DFT results

InAl₃P₂As₂ in Cm, (010) surface, 4.0 Å thin film | r2SCAN+D3(BJ) | ionization potential (IP): 5.94 eV
Zr₃AlN in Cmcm | PBEsol | density of states N(E) averaged over approximately EF ± 0.4 eV: 0.616 states/eV per atom
L12 MnNi₃, Mo substituting for Ni, 1/24 substitution | r2SCAN (remark: doubtful: the average over energy may be far from the value at the Fermi level itself, and can even change the other way) | density of states N(E) averaged over approximately EF ± 0.4 eV: 0.647 states/eV per atom
YSi₂ in P6/mmm, Na substituting for Si, x_Na = 2.78% | r2SCAN | density of states N(E) averaged over approximately EF ± 0.4 eV: 0.491 states/eV per atom